First-principles data

## aqueous half-reaction [Cu(C2H2O2S)(H2O)3] + e⁻ ⇌ [Cu(C2H2O2S)(H2O)2]⁻ + H2O, ligand, in any protonation state: thioglycolate
r2SCAN-D4/SMD//B3LYP-D4 with 12 explicit outer waters results
remark: the method's mean absolute error on like measurements is 0.30 V
standard potential E° vs. SHE: -0.17 V